We ran AM05 on SrCa2Zn2 (P4/mbm) and found that its N(E) within ~0.4 eV of EF is 0.790 states/eV per atom.
We ran r2SCAN+SOC on RbF2 (I4/mmm, tetragonal) (remark: doubtful: the average over energy may be far from the value at the Fermi level itself, and can even change the other way) and found that its N(E) within ~0.4 eV of EF is 0.863 states/eV per atom.
We ran r2SCAN+D3(BJ) on a Li dopant on a Ta site (site 2 of 2) in 4Hb-TaS2 (1 in every 12 substituted) and found that its N(E) within ~0.4 eV of EF is 0.448 states/eV per atom.
When Hf4Ta3NbN4 (I4mm, tetragonal) is calculated with HSE06, the N(E) within ~0.4 eV of EF is 0.338 states/eV per atom and the mixing enthalpy with respect to P4/nmm HfNbN and P4/nmm HfTaN is -0.284 meV atom⁻¹.
When a Mg dopant on a Pb site in Th5Pb3 (P63/mcm, hexagonal) (1 in every 12 substituted) is calculated with r2SCAN, the N(E) within ~0.4 eV of EF is 0.876 states/eV per atom.
We ran r2SCAN on a neutral P vacancy defect in ScPd7P2 (I4/mmm, tetragonal) (supercell of 30 atoms) and found that its N(E) within ~0.4 eV of EF is 0.333 states/eV per atom.
We ran PBEsol on neutral Pt on the Mo site in Mo2RhPt (P4/mmm, tetragonal) (supercell of 32 atoms) and found that its N(E) within ~0.4 eV of EF is 0.785 states/eV per atom.
We ran r2SCAN+SOC on a Ca dopant on a Ba site in Ba2Cu6P3 (P-62m, hexagonal) (1 in every 6 substituted) and found that its N(E) within ~0.4 eV of EF is 0.204 states/eV per atom.
When a neutral In vacancy defect in MgSc2InN (P4/mmm, tetragonal) (supercell of 30 atoms) is calculated with WC, the N(E) within ~0.4 eV of EF is 0.395 states/eV per atom.
When an Ag dopant on a Pd site (site 2 of 5) in MnPd11 (Immm, orthorhombic) (1 in every 33 substituted) is calculated with r2SCAN (remark: not the ground state), the N(E) within ~0.4 eV of EF is 1.108 states/eV per atom, the spin polarisation near the Fermi level is -21.29 %, the net magnetic moment of the simulation cell (spin only) is 23.34 Bohr magnetons and the maximum site-projected spin moment is 4.278 Bohr magnetons.
We ran TM on Fe2P-type Pt2Ge and found that its N(E) within ~0.4 eV of EF is 0.241 states/eV per atom.
We ran PBEsol on Ga substituting for W in a sheet of WSeTe (25% Ga) and found that its N(E) within ~0.4 eV of EF is 0.385 states/eV per atom.
When a neutral Al-on-Ge antisite in Y3Al4Ge2 (P31m) (27-atom cell) is calculated with r2SCAN (remark: doubtful: the average over energy may be far from the value at the Fermi level itself, and can even change the other way), the N(E) within ~0.4 eV of EF is 0.400 states/eV per atom.
We ran r2SCAN on a neutral P vacancy defect in RbMnP (P4/nmm, tetragonal) (supercell of 24 atoms) and found that its N(E) within ~0.4 eV of EF is 0.639 states/eV per atom, its spin polarisation near the Fermi level is -12.90 %, its net magnetic moment of the simulation cell (spin only) is 19.61 Bohr magnetons and its maximum site-projected spin moment is 2.963 Bohr magnetons.
We ran vdW-DF2 on LaIrGe (P213) and found that its N(E) within ~0.4 eV of EF is 0.414 states/eV per atom.
We ran TM on MoWNi6Ga4 (I4/mmm) and found that its N(E) within ~0.4 eV of EF is 0.674 states/eV per atom.
We ran r2SCAN+rVV10 on a neutral Se vacancy (site 2 of 2) in MnCr2GeSe6 (R3) (30-atom cell) and found that its N(E) within ~0.4 eV of EF is 0.342 states/eV per atom, its spin polarisation near the Fermi level is 55.96 %, its net magnetic moment of the simulation cell (spin only) is 30.1 Bohr magnetons and its maximum site-projected spin moment is 4.138 Bohr magnetons.
When BaSrPd2Zn2 (P-3m1, trigonal) is calculated with optB88-vdW, the N(E) within ~0.4 eV of EF is 0.413 states/eV per atom.
We ran PBEsol+D3(BJ) on InAl5N3P3 (P3m1) and found that its N(E) within ~0.4 eV of EF is 0.097 states/eV per atom.
We ran PBEsol on Pd substituting for Co (next to 8 Si) in VCo3Si5 (I-4m2) (1 in 12) and found that its N(E) within ~0.4 eV of EF is 0.318 states/eV per atom.
We ran r2SCAN on VWB2 (Amm2, orthorhombic) and found that its N(E) within ~0.4 eV of EF is 0.406 states/eV per atom.
We ran r2SCAN on a neutral Na vacancy in NaCu4S4 (P-3m1) (36-atom cell) and found that its N(E) within ~0.4 eV of EF is 0.304 states/eV per atom.
We ran PBEsol on a Pb dopant on an Y site in Y2AsSb (R-3m, rhombohedral) (1 in every 14 substituted) and found that its N(E) within ~0.4 eV of EF is 0.247 states/eV per atom.
When a S dopant on an As site (next to 4 Ga) in Ga5Al3N6As2 (P3m1, trigonal) (1 in every 6 substituted) is calculated with HSE12s (remark: doubtful: the cell isn't fully relaxed), the N(E) within ~0.4 eV of EF is 0.056 states/eV per atom.
When Ba4Sr8Mg3In (I4mm) is calculated with PBEsol, the N(E) within ~0.4 eV of EF is 1.151 states/eV per atom, the Hill-averaged shear modulus GH is 9.12 GPa, the VRH Young's modulus is 22.72 GPa, the highest Γ-point phonon frequency of the simulation cell is 162.6 1/cm, the isotropic Poisson ratio (VRH) is 0.246 and the longitudinal wave velocity of the polycrystalline aggregate is 2.864 km/s.
When SrPtCuGa2 (Cmme, orthorhombic) is calculated with BEEF-vdW, the N(E) within ~0.4 eV of EF is 0.464 states/eV per atom.
When Sc2CoNiGa10 (P4/mmm, tetragonal) is calculated with r2SCAN+SOC, the N(E) within ~0.4 eV of EF is 0.309 states/eV per atom.
When a Sn dopant on an In site (next to 11 Au and 1 In) in Au8In3 (C2/m, monoclinic) (1 in every 9 substituted) is calculated with HSE06, the N(E) within ~0.4 eV of EF is 0.243 states/eV per atom.
When Y2GaGe2 (C2/m, monoclinic) is calculated with r2SCAN, the N(E) within ~0.4 eV of EF is 0.435 states/eV per atom, the Hill-averaged shear modulus GH is 47.04 GPa, the VRH Young's modulus is 118.1 GPa, the isotropic Poisson ratio (VRH) is 0.255, the longitudinal wave velocity of the polycrystalline aggregate is 4.857 km/s and the speed of sound (shear waves, polycrystal) is 2.784 km/s.
When a Se dopant on a P site (site 1 of 2) in LaYIr2P2O2 (P4mm, tetragonal) (1 in every 8 substituted) is calculated with r2SCAN, the N(E) within ~0.4 eV of EF is 0.215 states/eV per atom.
When TiV2 (Fd-3m, cubic) is calculated with optB88-vdW, the N(E) within ~0.4 eV of EF is 2.211 states/eV per atom.
We ran PBEsol on Hf4ZnN3 (P63/mmc, hexagonal) and found that its N(E) within ~0.4 eV of EF is 0.351 states/eV per atom.